Calculated properties

DFT-r2SCAN run on orthorhombic Co5Ir [Cmmm, orthorhombic] finished: E_f = 0.02 eV atom⁻¹
DFT-r2SCAN run on tetragonal Sc2GaGe2 [P4/mbm, tetragonal] finished: E_f = -0.67 eV atom⁻¹
DFT-r2SCAN run on hexagonal CaCu4Al6 [P-6m2, hexagonal] finished: E_f = -0.29 eV atom⁻¹
DFT-r2SCAN run on rhombohedral Fe3Ir [R-3m, rhombohedral] finished: E_f = -0.11 eV atom⁻¹
r²SCAN+U run on orthorhombic Li2NpO4 [Pnma, orthorhombic] finished: E_f = -2.73 eV atom⁻¹ [experimental value: Li2NpO4 (phase not stated): formation enthalpy -1828.2 kJ/mol (298.15 K)]
DFT-r2SCAN run on tetragonal Ba4SrZn [P4/mmm, tetragonal] finished: E_f = -0.08 eV atom⁻¹
DFT-r2SCAN run on orthorhombic Co2Pd6Cu [Fmmm, orthorhombic] finished: E_f = -0.04 eV atom⁻¹
r²SCAN+U run on orthorhombic FeWO3F2 [Cmcm, orthorhombic] finished: E_f = -2.34 eV atom⁻¹
DFT-r2SCAN run on monoclinic LaAcCuS4 [P21/m, monoclinic] finished: E_f = -1.89 eV atom⁻¹
DFT-r2SCAN run on rhombohedral Tm3Pt4 [R-3, rhombohedral] finished: E_f = -1.40 eV atom⁻¹
DFT-r2SCAN run on monoclinic YPt2Zn2 [P21/m, monoclinic] finished: E_f = -0.85 eV atom⁻¹
DFT-r2SCAN run on Ca3LaIr2 [C2/m] finished: E_f = -0.45 eV atom⁻¹